Q: What does r²SCAN's harmonic phonons, and in part a learned potential's expansion of a structure that it relaxed and DFT didn't give for As2 Ca1 O6 (P6₃/mcm)?
A: The zero-point shift of the gap, with r2SCAN's phonons is -728 meV, the shift of the gap at 300 K from the static crystal's, with r2SCAN's phonons is -868 meV and the change of the gap with temperature near 300 K, with r2SCAN's phonons is -0.946 meV/K.